Calculated properties

Ta2Pd3Te5 (Pnma) by r²SCAN+rVV10 → theoretical density 8.88 g/cc, energy relative to competing phases -13 meV/atom, cohesion energy 4.70 eV per atom, Fermi-level density of states 0.13 per eV per atom
LuCaBaSi₂O₂N₂F₅ (I4̄, No. 82) by r²SCAN → atomic volume 13.1 Å³ per atom
BeCdSeS (Cc, No. 9), carriers: holes by HSE → hole mass mh along the lowest-mass direction with the HSE06 hybrid functional 0.22 m0, maximum effective mass of holes over all directions with the HSE06 hybrid functional 1.87 m0, assured hole DOS mass mdh calculated with the HSE06 hybrid functional 0.65 m0, p-type Fermi surface complexity factor calculated with the HSE06 hybrid functional 1.5, assured hole complexity factor calculated with the HSE06 hybrid functional 1.5, minimum vertical separation between the two highest valence bands near the VBM (HSE06) 0.17 eV
GaInAs₂ (110) surface (F4̄3m, No. 216) by r²SCAN+rVV10 → surface energy per unit area 0.72 J/m²
SmBr₂F (0001) surface (R3m, No. 160) by r²SCAN+rVV10 (remark: 4f levels left out) → electron affinity (semilocal DFT) 3.58 eV, semilocal IP 7.68 eV
Al₁₂Au₅Si (C2/m, No. 12) by r²SCAN → atomic volume 18.0 Å³ per atom
W₃TaB₄ (Imm2, No. 44) by r²SCAN → atomic volume 10.5 Å³ per atom
AlIn₂Ni₁₂Te₂ (I4mm, No. 107) by r²SCAN → average surface energy of the equilibrium crystal shape 0.67 J/m², Wulff area fraction of the main facet family 70 %, equilibrium crystal shape (ECS) flatness 4.83, elongation of the Wulff polyhedron 1, ECS sphericity 0.64, E_form (5 nm NP) -0.055 eV per atom